r²SCAN predicts that Ti5CoNi4 (P4/mmm) has a Co magnetic moment of -1.36 μB. r²SCAN predicts that Co3Ga3Ge (R-3m) has a Co magnetic moment of 0.60 μB. r2SCAN+U+rVV10 gives Mn2IBrCl2 (R3m) an I magnetic moment of -0.08 μB and a Br magnetic moment of 0.07 μB. r²SCAN gives YScP (I4/mmm) an Y magnetic moment of 0.19 μB and a Sc magnetic moment of 0.44 μB. r²SCAN gives SnRhRuTi (F4̄3m) a Ti magnetic moment of 0.10 μB, a Ru magnetic moment of 0.46 μB and a Rh magnetic moment of 0.45 μB. r²SCAN gives Pt₆Pd₅V (Immm) a V magnetic moment of 0.62 μB. r2SCAN+U+rVV10 predicts that CuNpI6 (C2/m) has a Cu magnetic moment of -0.29 μB and a Np magnetic moment of 3.14 μB. r²SCAN gives Cr2MnCo (F-43m) a Mn magnetic moment of 3.25 μB and a Co magnetic moment of 1.25 μB. r²SCAN predicts that IrRhMnV (Pmmm) has a V magnetic moment of -1.19 μB, a Mn magnetic moment of 3.34 μB and an Ir magnetic moment of 0.05 μB. r2SCAN+rVV10 predicts that C₁₄H₂₀MnN₂O₁₀ (P1̄) has a Mn magnetic moment of 4.23 μB. r2SCAN+U+rVV10 gives CoMn5O12 (C2/m) a Co magnetic moment of 1.19 μB. r²SCAN predicts that ordered K₀.₅Li₀.₅RuO₄ (C2/m) has a Ru magnetic moment of 0.39 μB. r²SCAN gives Ga₄RuCo₂ (I4/mmm) a Co magnetic moment of 0.56 μB and a Ru magnetic moment of -0.30 μB. r²SCAN gives PdLa₂Ca (Pnma) a La magnetic moment of 0.06 μB. r²SCAN gives PtNi₈Co₂ (C2/m) a Co magnetic moment of 2.03 μB and a Pt magnetic moment of 0.31 μB. r2SCAN+rVV10 gives RbSrPuCl6 (P-31c) a Pu magnetic moment of 4.71 μB. r²SCAN gives ZrTiCo4 (F-43m) a Zr magnetic moment of -0.34 μB, a Ti magnetic moment of -0.71 μB and a Co magnetic moment of 1.48 μB. r²SCAN predicts that Sr2GdCu2RuO8 (P4/mbm) has a Ru magnetic moment of 1.48 μB. Experiment gives Sr2GdCu2RuO8 (P4/mmm) an ordered moment of 1.18 μB (for Ru, approximate; moment direction disputed, neutron powder diffraction). r2SCAN+U+rVV10 gives FeMnTl₂Cl₆ (C2/m) a Mn magnetic moment of 4.43 μB and a Fe magnetic moment of -3.56 μB. r²SCAN gives SnCeLi₂S₄ (P2/m) a Ce magnetic moment of 0.78 μB. r²SCAN predicts that Pd₂LaO₄ (I4₁/a) has a Pd magnetic moment of 0.13 μB and an O magnetic moment of 0.04 μB. r²SCAN predicts that Ca₃SiN (Pm3̄m) has a Si magnetic moment of 0.33 μB. r²SCAN gives Fe₃Ti₂Ge (R3̄m) a Ti magnetic moment of -0.94 μB and a Fe magnetic moment of 2.29 μB. r2SCAN+U+rVV10 gives MoIBr₃ (C2/m) a Mo magnetic moment of 2.00 μB and an I magnetic moment of -0.17 μB.